Calculated properties

With MACE-MPA-0 (machine-learned potential), we obtain for SiSn in Pm3̄m, No. 221 a relative total energy (C222 phase taken as zero) of 162.4 meV atom⁻¹.